First-principles data

[GGA-PBEsol] B2 CaCd: volume = 26.8 Å³ per atom
[HSE] MgMn3SSe3 [P3m1, trigonal]: theoretical band gap = 2.08 eV
[HSE06+D3(BJ)] Pd3TaTeSe7 [Pm, monoclinic]: density of states within about 0.4 eV of the Fermi level = 0.291 states/eV per atom
[HSE06+BSE] cubic BaZrO3 [Pm-3m], -3% biaxial strain in the (110) plane: refractive index at 589 nm with excitons = 2.250